Simulation summary

DFT-HSE06 gives Mg2SnGeP4 in I-4, #82 a calculated minimum direct band gap of 2.27 eV, a density of 3.22 g/cc and a formation energy with respect to competing phases of 6 meV per atom.
r2SCAN+rVV10 gives Li12Ca6PbSi5S24 in P222 a magnetic moment per atom of 0.00 μ_B/atom.
DFT-r2SCAN predicts that LuYO2 in R-3m, #166 has a density of 7.01 g/cc, a formation energy with respect to competing phases of 64 meV per atom, an E_coh per atom of 6.69 eV per atom and a DOS(EF) of 0.13 per eV per atom.
r2SCAN+rVV10 gives Sm3Sc(HO2)(SeO4)4(OH)3·4H2O in P1, #1 a cell volume per atom of 10.8 Å^3/atom.
DFT-r2SCAN predicts that LiMg2Al2PTe4 in Cc, #9 has a magnetic moment per atom of 0.00 μ_B/atom.
DFT-r2SCAN gives CsPt2Ge2 in Imma, #74 a magnetic moment per atom of 0.00 μ_B/atom.
DFT-r2SCAN predicts that Rb3BaSrTaO6 in C2, #5 has a shear modulus G of 35 GPa and an E of 89 GPa.
DFT-r2SCAN predicts that SnNb2O6 in C2/c has a density of 5.67 g/cc, a formation energy with respect to competing phases of -29 meV per atom and an E_coh per atom of 6.27 eV per atom.
DFT-r2SCAN predicts that ScAl3O6 in Pna2_1, #33 has a magnetic moment per atom of 0.00 μ_B/atom.
DFT-PBEsol gives Th2GeTe in R-3m, #166 a cell volume per atom of 29.0 Å^3/atom.
DFT-r2SCAN predicts that the (311) surface of half-Heusler NbIrGe (remark: may be polar) has a surface energy γ of 2.67 J/m2.
DFT-r2SCAN predicts that the (01-15) surface of ZrTa2C2 in R-3m, #166 has a work function of 4.08 eV.
r2SCAN+rVV10 predicts that CsLi2Ba2Pt2 in I4/mmm, #139 (remark: the magnetic order is undecided) has a site magnetic moment (max.) of 0.11 μB, a magnetization of 0.01 T and an absolute spin polarisation at the Fermi level of 1 %.
DFT-r2SCAN gives Ta4V12Ge3C12As3 in Pmm2 (remark: the magnetic order is undecided) a site magnetic moment (max.) of 0.66 μB, a magnetization of 0.00 T and an absolute spin polarisation at the Fermi level of 0.00 %.
DFT-r2SCAN gives eta8-Cu5Sn4 a calculated electronic band gap of 0.00 eV.
a learned potential (on structures that it relaxed and DFT didn't) gives Ca2Mo3O8 in P63mc (ion: Cu, by: interstitial, directions: 1) a MLIP migration barrier of interstitial Cu along the lowest-energy path of 1.15 eV.